With DFT (r2SCAN), we obtain for a neutral Mo vacancy (V_{Mo}) in Ti₄MoCu₃ (P4/mmm) (calculated in a cell of 32 atoms) an average displacement of first-nearest-neighbor atoms away from the defect site of -0.026 angstrom and a maximum atomic displacement in the host lattice of 0.107 angstrom. Calculations on a neutral Rh vacancy (V_{Rh}) (site 1 of 3) in La₂Rh₄CuSn₃ (P4̄m2) (calculated in a cell of 30 atoms) with DFT (r2SCAN) yield an average displacement of first-nearest-neighbor atoms away from the defect site of -0.250 angstrom and a maximum atomic displacement in the host lattice of 0.307 angstrom. Calculations on a neutral I vacancy (V_{I}) (next to 1 Cl and 1 I) in ICl (Cm) (calculated in a cell of 32 atoms) with r2SCAN+D3(BJ) yield an average displacement of first-nearest-neighbor atoms away from the defect site of -0.499 angstrom and a maximum atomic displacement in the host lattice of 1.966 angstrom. Calculations on neutral Ru on the Bi site (Ru_{Bi}) (site 1 of 2) in NaRuBi₂O₆ (R3) (calculated in a cell of 30 atoms) with DFT (r2SCAN) yield an average displacement of first-nearest-neighbor atoms away from the defect site of -0.253 angstrom and a maximum atomic displacement in the host lattice of 0.414 angstrom. Calculations on neutral La on the Ba site (La_{Ba}) in BaLaO (P4/nmm) (calculated in a cell of 24 atoms) with DFT (r2SCAN) yield an average displacement of first-nearest-neighbor atoms away from the defect site of -0.035 angstrom and a maximum atomic displacement in the host lattice of 0.098 angstrom. With DFT (r2SCAN), we obtain for a neutral Rh-on-Fe antisite in FeRhNi6 (P4/mmm) (32-atom cell) an average displacement of first-nearest-neighbor atoms away from the defect site of 0.029 angstrom and a maximum atomic displacement in the host lattice of 0.031 angstrom. Calculations on a neutral Ta vacancy (V_{Ta}) in BaCaTa₂O₆ (P4/mmm) (calculated in a cell of 40 atoms) with DFT (r2SCAN) yield an average displacement of first-nearest-neighbor atoms away from the defect site of 0.131 angstrom and a maximum atomic displacement in the host lattice of 0.552 angstrom. With DFT (r2SCAN), we obtain for neutral Pd on the Al site (Pd_{Al}) in Pd₄In₃Al (P4/mmm) (calculated in a cell of 32 atoms) an average displacement of first-nearest-neighbor atoms away from the defect site of 0.103 angstrom and a maximum atomic displacement in the host lattice of 0.135 angstrom. With DFT-PBEsol, we obtain for a neutral Fe vacancy (V_{Fe}) (site 1 of 4) in Fe₁₅Co (Pm3̄m) (calculated in a cell of 32 atoms) an average displacement of first-nearest-neighbor atoms away from the defect site of -0.062 angstrom and a maximum atomic displacement in the host lattice of 0.062 angstrom. With DFT (r2SCAN), we obtain for a neutral In vacancy (site 3 of 3) in In3Al4P6As (Cm) (42-atom cell) an average displacement of first-nearest-neighbor atoms away from the defect site of -0.119 angstrom and a maximum atomic displacement in the host lattice of 0.339 angstrom. Calculations on neutral Cu on the Zr site (Cu_{Zr}) in ZrCuGaGe (P4/nmm) (calculated in a cell of 32 atoms) with DFT (r2SCAN) yield an average displacement of first-nearest-neighbor atoms away from the defect site of -0.009 angstrom and a maximum atomic displacement in the host lattice of 0.089 angstrom. With DFT (r2SCAN), we obtain for a neutral Au vacancy (11-fold site) in Au7Ag2In2 (C2/m) (33-atom cell) an average displacement of first-nearest-neighbor atoms away from the defect site of -0.168 angstrom and a maximum atomic displacement in the host lattice of 0.888 angstrom.